DFT results

[HSE06 hybrid DFT] Pb3TeSeBr2 (P-1) (remark: doubtful: it includes the strain energy of another functional's geometry): E_mix (ref. Pb3Te2Br2 and Pb3Se2Br2, both C2/m) = 9.008 meV/atom